First-principles data

Within PET-OMat-S (machine-learned potential), rhombohedral Al4As2InP3 (#160) is found to have a heat of formation of -0.47 eV per atom. Au2Cu2In3Sn (P3m1) was studied in MACE-MPA-0 (machine-learned potential), where its heat of formation equals -0.12 eV per atom.